Calculated properties

Formula, Space group, Theory, Result
MnAu6Al2, P-62m, r2SCAN, calculated band gap 0.0 eV
La9ThAl2N5, P4/mmm, PBEsol, D_calc 6.78 g/cm³; energy relative to competing phases 23 meV per atom; N(EF) 0.59 per eV per atom